Q: What does hybrid DFT (HSE06) give for Sb on Zn's site in MgZnSe2 (P-4m2) (an ordered alloy)?
A: The dNN(Sb–Se) at q = +3 is 2.51 Å, the displacement of Sb from the lattice site in charge state +3 is 0.02 Å, the dNN(Sb–Se) at q = +2 is 2.64 Å, the displacement of Sb from the lattice site in charge state +2 is 0.01 Å, the dNN(Sb–Se) at q = +1 is 2.73 Å and the displacement of Sb from the lattice site in charge state +1 is 0.02 Å.